Computed values

HSE06 ΔSCF on r2SCAN+rVV10 geometries gives a surface Al atom (bonded to 3 O, and to N of the adsorbate; 0.1 Å above the adsorbate-free surface's top heavy atom) beside intact adsorbed NF3 on pristine α-Al2O3(0001) (coverage 0.73 per nm²) (remark: its lab check passed, but had no case like this; at best metastable, as a reacted form is lower) an EB(Al 2p3/2) − EB(substrate Al 2p3/2) of 0.24 eV. RPBE ΔSCF on r2SCAN+rVV10 geometries predicts that a surface Al atom (bonded to 6 Ru and 3 Al, and to O of the adsorbate; 0.1 Å above the adsorbate-free surface's top heavy atom) beside reacted MoOCl4 (split into Cl3MoO (on Al and Ru) and Cl (on Al and Ru)) on pristine RuAl(110) (coverage 1.00 per nm²) (remark: its lab check passed, but had no case like this; other products may be lower) has an EB(Al 2p3/2) − EB(substrate Al 2p3/2) of 0.55 eV. PBEsol ΔSCF on r2SCAN+rVV10 geometries gives a surface Al atom (bonded to 3 N, and to Cl of the adsorbate; 1.7 Å below the adsorbate-free surface's top heavy atom) beside reacted HCl (split into Cl (on Al) and H (on F)) on AlN(0001) with 0.75 F per top-layer Al atom (coverage 1.00 per nm²) (remark: its lab check passed, but had no case like this; the slab has an unscreened polarization field; the slab's own field lowers the top's lines by roughly 0.55 eV against the substrate's; other products may be lower) an EB(Al 2p3/2) − EB(substrate Al 2p3/2) of 0.17 eV. r2SCAN ΔSCF on r2SCAN+rVV10 geometries predicts that a surface Al atom (bonded to 6 Ni and 4 Al, and to I of the adsorbate; 0.1 Å below the adsorbate-free surface's top heavy atom; one of 4 alike) beside reacted SiI4 (split into Si (on Al and Ni) and 4 × I (on Al and Ni)) on pristine NiAl(110) (coverage 1.08 per nm²) (remark: its lab check passed, but had no case like this; other products may be lower) has an EB(Al 2p3/2) − EB(substrate Al 2p3/2) of 0.27 eV, an initial-state term of ΔEB(Al 2p3/2) relative to the substrate line of 0.49 eV and an Al 2p3/2 XPS shift due to final-state effects, measured from the substrate's own peak of -0.22 eV.